harmonic transition-state theory on r²SCAN+rVV10//rev-vdW-DF2 run on reaction Ru(cymene)(tmm)* → Ru(cyclo[C(CH(CH3)2)CHCHC(CH2)CHCH])(tmm)* + H* on Ru(0001), cymene: p-cymene, tmm: trimethylenemethane (remark: the same calculation in rev-vdW-DF2 missed its lab check on barriers) finished: log10 of the forward rate constant in s⁻¹ (200 °C) = 10.6, log10 of the forward rate constant in s⁻¹ (300 °C) = 11.0, log10 of the forward rate constant in s⁻¹ (400 °C) = 11.4, log10 of the backward rate constant in s⁻¹ (300 °C, per site at unit coverages) = -22.0, log10 of the reaction probability per collision from the gas (300 °C) = 0.0
harmonic transition-state theory on r²SCAN+rVV10//rev-vdW-DF2 run on the reaction CH3C(CH)N* + O* → CH3C(C)N* + OH* on Mo(321) (remark: the same calculation in rev-vdW-DF2 missed its lab check on barriers) finished: log10 of the forward rate constant in s⁻¹ (200 °C, per site at unit coverages) = -0.9, log10 of the forward rate constant in s⁻¹ (300 °C, per site at unit coverages) = 1.5, log10 of the forward rate constant in s⁻¹ (400 °C, per site at unit coverages) = 3.2, log10 of the backward rate constant in s⁻¹ (300 °C, per site at unit coverages) = 5.4
harmonic transition-state theory on rev-vdW-DF2 run on surface reaction CHCHC(CHC)CHCH(ads) + O(ads) → CHCHC(CHC)CHC(ads) + OH(ads) on Co(0001) (remark: this method missed its lab check on barriers) finished: log10 of the forward rate constant in s⁻¹ (200 °C, per site at unit coverages) = 1.0, log10 of the forward rate constant in s⁻¹ (300 °C, per site at unit coverages) = 3.1, log10 of the forward rate constant in s⁻¹ (400 °C, per site at unit coverages) = 4.7, log10 of the backward rate constant in s⁻¹ (300 °C, per site at unit coverages) = 5.5
harmonic transition-state theory on rev-vdW-DF2 run on the reaction CHCC* → CH* + C2* on Al/Rh-terminated RhAl(110) (remark: this method missed its lab check on barriers) finished: log10 of the forward rate constant in s⁻¹ (200 °C) = -0.7, log10 of the forward rate constant in s⁻¹ (300 °C) = 1.7, log10 of the forward rate constant in s⁻¹ (400 °C) = 3.4, log10 of the backward rate constant in s⁻¹ (300 °C, per site at unit coverages) = 3.4
harmonic transition-state theory on RPBE//rev-vdW-DF2 run on dissociation of adsorbed CH3C(O)O into adsorbed CH3CO and O on Ir(111) finished: log10 of the forward rate constant in s⁻¹ (200 °C) = -5.1, log10 of the forward rate constant in s⁻¹ (300 °C) = -2.0, log10 of the forward rate constant in s⁻¹ (400 °C) = 0.1, log10 of the backward rate constant in s⁻¹ (300 °C, per site at unit coverages) = 2.7
harmonic transition-state theory on optB88-vdW//rev-vdW-DF2 run on H atom transfer from adsorbed SiH2CH3 to the Si-terminated CoSi2(111) surface, leaving SiHCH3* (remark: the same calculation in rev-vdW-DF2 missed its lab check on barriers) finished: log10 of the forward rate constant in s⁻¹ (200 °C) = 10.6, log10 of the forward rate constant in s⁻¹ (300 °C) = 10.9, log10 of the forward rate constant in s⁻¹ (400 °C) = 11.1, log10 of the backward rate constant in s⁻¹ (300 °C, per site at unit coverages) = 8.4
harmonic transition-state theory on rev-vdW-DF2 run on C2H2_ads → 2 CH_ads on TiSi(210) (Si termination, b < c < a) (remark: this method missed its lab check on barriers) finished: log10 of the forward rate constant in s⁻¹ (200 °C) = -0.1, log10 of the forward rate constant in s⁻¹ (300 °C) = 2.3, log10 of the forward rate constant in s⁻¹ (400 °C) = 4.0, log10 of the backward rate constant in s⁻¹ (300 °C, per site at unit coverages) = 4.8, log10 of the reaction probability per collision from the gas (300 °C) = 0.0
harmonic transition-state theory on rev-vdW-DF2 run on the reaction MoO2(NH2)Cl2* → MoO2(NH2)Cl* + Cl* on Mo/N-terminated β-Mo2N(001) (remark: this method missed its lab check on barriers) finished: log10 of the forward rate constant in s⁻¹ (200 °C) = 11.9, log10 of the forward rate constant in s⁻¹ (300 °C) = 12.0, log10 of the forward rate constant in s⁻¹ (400 °C) = 12.2, log10 of the backward rate constant in s⁻¹ (300 °C, per site at unit coverages) = 1.8